| formula | symmetry | case | method | remark | result | experiment |
|---|---|---|---|---|---|---|
| Mn2NiCo | P-6m2, no. 187 | - | MACE-MPA-0 (machine-learned potential) | - | formation energy from the elements 0.0 eV per atom | - |
| In3RhCa4 | Pmm2, no. 25 | - | DFT-PBEsol | doubtful: it relaxed to a cell whose proportions differ from the given one's by over 8% | formation energy from the elements -0.4 eV per atom | - |
| ordered Hf0.8Ti0.2Se1.6Te0.4 | P3m1, no. 156 | - | LAK | doubtful: it includes the strain energy of another functional's geometry | formation energy from the elements -1.3 eV per atom | - |
| Cr6Fe7 | R-3m, no. 166 | biaxial ε_∥ = +1%, (0001) plane | PBEsol+DMFT | - | largest persistent d-electron local moment in the paramagnet 0.736 μB; largest equal-time local magnetic moment of any d shell 2.282 μB; quasi-particle mass in units of the bare band mass 1.637 | - |
| ordered Zn0.75Hg0.25S0.5Se0.5 | R3m, no. 160 | - | Stillinger-Weber (force field) | - | bulk modulus B 73 GPa | - |
| ordered Hf0.6Zr0.4S0.2Se1.8 | P3m1, no. 156 | - | r2SCAN+D3(BJ) | - | computed direct gap E_g,dir 1.381 eV | - |
| SnPd2Ag3 | C2, no. 5 | P = 2.5 GPa | DFT (r2SCAN) | - | a-axis lattice constant 8.663 Å; lattice parameter b 5.076 Å; unit-cell edge length c 5.539 Å; mass density 10.83 g cm⁻³; mean NN distance 2.788 Å; shortest Pd–X distance (X in the first shell) 2.777 Å | - |
| Bi2O3 | P-421c | -0.5% uniaxial strain along [110] | hybrid DFT (HSE06) | - | a-axis lattice constant 7.874 Å; unit-cell edge length c 5.670 Å; mass density 8.805 g cm⁻³; mean NN distance 2.100 Å; shortest O–X distance (X in the first shell) 2.095 Å; maximum distance from O to its first-shell neighbors 2.377 Å | unstrained Bi2O3 (β, P-421c): a = 7.741, c = 5.634 Å (metastable phase); unstrained Bi2O3 (β, tetragonal, P-421c): density 9.14 g/cm³ |